With MACE-MPA-0 (machine-learned potential), we obtain for Cu$_{2}$Pt$_{3}$Ba (space group P6/mmm) a K$_{0}$ of 115 GPa.
With DFT-PBEsol, we obtain for strontium scandate (space group P2$_{1}$/m) a K$_{0}$ of 125 GPa.